Calculated properties

At the r2SCAN+U level, Nd8Cr7RuO24 (P-1) shows a volume of 12 A^3/atom.